First-principles data

rhombohedral AlCrGaInO6 [R3, no. 146] | DD-RSH-CAM | calculated Eg 5.69 eV
trigonal VMoTe4 [P-3m1, no. 164], neutral tellurium vacancy (site 4 of 4), 36-atom cell | r2SCAN (remark: doubtful: the moment doesn't fit the electron count, so bands are partly filled on this k-mesh) | calculated HOMO-LUMO energy gap ΔEHL 0.000 eV
hexagonal In2PdPtTi2 [P-6m2, no. 187], lead atom occupying an indium lattice site (next to 3 Pd, 2 Pt and 6 Ti), 1 in 12 | HSE06 (remark: doubtful) | substitution energy E_sub 0.72 eV
orthorhombic InPt4Fe3 [Pmmm, no. 47] | r2SCAN+rVV10 | total magnetic moment per atom 1.32 μB per atom